Simulation summary

Within DFT-HSE06, the Ca-Li pair (Ca_Hf–Li_i) in monoclinic HfO2 (P21/c, #14) (charge 0, spin 1/2, about C1 symmetry, nucleus: Ca with 7 O at 2.21 to 2.41 Å and 1 Li at 2.34 Å, part of the defect, 2.36 Å from the atom with the most spin) (remark: this charge is never the stable one) is found to have a quadrupole coupling eQVzz/h of ⁴³Ca of -2.51 MHz, a field-gradient asymmetry η of 0.49, a net spin on the atom (in its Voronoi cell) of 0.009 electrons, a net s spin on the atom (in its PAW sphere) of 0.001 electrons, a net p spin on the atom (in its PAW sphere) of 0.003 electrons and a net d spin on the atom (in its PAW sphere) of 0.004 electrons.